When InAl2P2As in I-4m2 (ε = -3.6% along [110], all other strain components zero) is calculated with GGA-PBEsol, the calculated band gap E_g is 1.11 eV. We ran r²SCAN on Hf2PtPd in P4/mmm and found that its cell volume per atom is 18.1 A^3/atom. We ran SevenNet-l3i5 (machine-learned potential) on NiPtAl2 in P4/mmm (+1.6% uniaxial strain along [001]) (remark: doubtful: it relaxed to a cell whose proportions differ from the given one's by over 8%; without LO-TO splitting) and found that its top zone-centre optical mode is 341 cm-1. We ran r²SCAN+D3(BJ) on Zr3GeO8 in Pmmm and found that its hole eff. mass (directional harmonic avg.) is 2.129 m0.